Calculated properties

Within GGA-PBEsol, NbO₅Ta (P2/m, #10) is found to have a unit-cell edge length a of 3.911 Å, a b-axis lattice constant of 3.830 Å, a length of lattice vector c of 12.93 Å, a ρ_calc of 6.069 g/cc, a ⟨dNN⟩ of 1.879 Å and a β (conventional cell) of 90.52 °.

A sheet of WMoSe3Te (+0.75% uniaxial strain along a shortest lattice vector) was studied in HSE06@PBE (remark: doubtful), where its EA equals 3.5 eV.